Calculated properties

Formula	Symmetry	Case	Method	Remark	Result
regular O site near the interface between amorphous InGaZnO4 and amorphous Al2O3 on top of it	-	2.0 Å into the amorphous Al2O3 from interface 2, total charge +1, reaction: O-H → H on another O, sought towards the channel's middle	HISS	one path at one site in one model; not checked against measurements	forward barrier height 0.47 eV; reverse barrier 0.27 eV; reaction energy 0.20 eV
4H-SiC	P6_3mc	Co_i, 4H polytype, charge +1, spin 1, about C3v symmetry, nucleus: Si with 4 C at 1.86 to 1.93 Å and 1 Co at 2.52 Å, 2.52 Å from the atom with the most spin, mean of 3 alike	DD-PBE0 on HSE06 geometries	-	Voronoi spin population of the atom 0.002 electrons
bare, unpassivated (100) MgO	-	C atom (in C5H7O2; bonded to O and 2 C; one of 2 alike) of reacted acetylacetone (enol) (split into C5H7O2 (on Mg) and H (on O)), surface concentration Γ = 0.71 nm⁻²	PBEsol ΔSCF on r²SCAN+rVV10 geometries	not checked against measurements; other products may be lower; less sure, as electrons probably drifted into a level that the hole pulls down	C 1s binding energy shift vs. gas-phase acetylacetone (reference C bonded to O and 2 C, bond lengths to non-H atoms 1.31, 1.38 and 1.49 Å) -1.74 eV
dissociative electron ionisation of an isolated NI2 molecule into NI⁺, atomic iodine and 2 outgoing electrons	-	-	r²SCAN-D4//ωB97X-D3(BJ)	not checked against measurements	thermodynamic threshold (T = 0 K) 11.17 eV
aqueous reaction of HF with Si(NHSiH3)2(NH2)–NHSiH3 (a molecular model of silicon nitride) to cleave the Si–N linkage	-	explicit solvation by 3 further H2O, 1 mol dm⁻³ etchant, by an associative mechanism	r²SCAN-D4/SMD//B3LYP-D4	this method missed its lab check	relative Gibbs energy of the post-reaction complex (25 °C, separated reactants as zero) -76.9 kJ/mol
the reaction MoBr4* + Si* → MoBr3* + SiBr* on Mo/Si-terminated tetragonal MoSi2(110)	-	-	RPBE//rev-vdW-DF2	this method puts whole depositions too far uphill	reaction energy with each species adsorbed separately 0.62 eV
amorphous InGaZnO4 of low density (5.24 g/cm³)	-	In atom (bonded to 5 O; 3.97 Å from the defect) at an O vacancy (charge +2; the missing O was bonded to 2 Ga and 1 Zn; nearest metals Zn at 2.3 Å, Ga at 2.5 Å, Ga at 2.7 Å, In at 3.3 Å and Ga at 3.8 Å)	DFT (r2SCAN)	not checked against measurements; a learned potential made the glass; includes a lasting rearrangement of the glass; without the cell's charged background, about 0.2 eV higher per unit of positive charge; with the core hole its sign may differ	initial-state In 1s core-level binding energy shift relative to the In average in the defect-free film 0.17 eV; initial-state chemical shift of the In 1s XPS binding energy from the same atom's defect-free value 0.12 eV
CO2 adsorbed at the fluorinated (-111) face of monoclinic ZrO2, 18.0 F per square nanometre	-	0.75 intact molecules per nm²	r²SCAN+rVV10	not checked against measurements; the surface is metastable, as it has a lower form	binding energy to the surface (negative if bound) -0.38 eV
shorted FeCAP made of (111)-oriented Pca21 ZrO2 and Ru(0001) electrodes	-	6 cation planes thick, hcp Ru strained to fit the film, abrupt single-domain model, polarization counted from cubic fluorite, polarized from bottom to top, with one O vacancy in the outermost layer at the bottom interface, one per 46 Å², neutral cell	PBEsol on r²SCAN+rVV10 geometries	not checked against measurements	vacancy creation energy referred to O2 at 0 K, with no correction 3.44 eV
dissociation of adsorbed SiH2Cl into adsorbed SiH2 and an adsorbed Cl atom on Ni-terminated δ-Ni2Si(100) (axes b < a < c)	-	-	rev-vdW-DF2	-	d(Si–Cl) at the transition state for the bond being cleaved 2.62 Å; magnitude of the imaginary vibrational wavenumber at the saddle point, slab kept rigid 91 cm-1; net QTAIM charge on the adsorbate in the transition state -0.02 e; ZPVE correction to the forward barrier height -0.01 eV
W	Im-3m	tensile axis ∥ [111], all other σij = 0	DFT (r2SCAN)	-	ρv² of the slowest elastic wave at 22.5% elongation 37.4 GPa
isolated slab of 6 cation layers cleaved from bulk rutile TiO2 (P42/mnm) along the (100) plane	-	+2% in-plane biaxial strain, unpassivated	r²SCAN+rVV10	not checked against measurements; the k-mesh can miss a band edge	ionisation potential averaged over the two faces 7.81 eV; E_vac − E_CBM averaged over both faces 5.24 eV; calculated bandgap energy (counting any surface states) 2.6 eV
non-crystalline Ga-Zn oxide of metal composition Ga:Zn = 1:1	-	Zn atom (neighbours O at 1.89, 1.93, 1.97 and 2.03 Å; nearest metal Zn at 2.96 Å; 5.11 Å from the defect) at an O vacancy holding one H (charge 0; as H on metal; the missing O was bonded to 2 Ga and 1 Zn; nearest metals Ga at 1.9 Å, Ga at 1.9 Å, Zn at 2.0 Å, Ga at 3.6 Å and Ga at 3.6 Å)	HSE06 on r²SCAN geometries	not checked against measurements; a learned potential made the glass; it may ionize in a larger cell; the isotropic part lacks core polarization; this form is never the stable one in HSE06	isotropic part of the ⁶⁷Zn hyperfine interaction 14.6 MHz; smallest-magnitude principal component of the zinc-67 hyperfine interaction 13.3 MHz; principal ⁶⁷Zn HFCC (middle in magnitude) 13.9 MHz; principal value of A(⁶⁷Zn) with the largest magnitude 16.6 MHz
AlFI* on Al/Ni-terminated NiAl(110)	-	-	optB88-vdW//rev-vdW-DF2	the same calculation in rev-vdW-DF2 missed its lab check	formation energy referenced to solid Al and gas-phase HF, HI and H2 -3.90 eV
P21/c Hf0.5Zr0.5O2 with 3.12% of the cations replaced by Ti	-	0 GPa, Zr16Hf15TiO64 quasirandom supercell, single configuration	DFT (PBEsol)	-	average clamped static dielectric constant 20.0; smallest principal component of the clamped static dielectric tensor 16.2; intermediate principal value of the clamped static dielectric tensor 20.8; largest eigenvalue of the static dielectric tensor at fixed strain 23.1
(101)-oriented α-cristobalite SiO2 with a single-silanol surface concentration of 4.9 × 10¹⁴ cm⁻²	-	intact adsorbed La(iPrCp)3, surface concentration Γ = 0.61 nm⁻²	r²SCAN on r²SCAN+rVV10 geometries	-	E_vac(with adsorbate) − E_vac(without adsorbate) -0.08 eV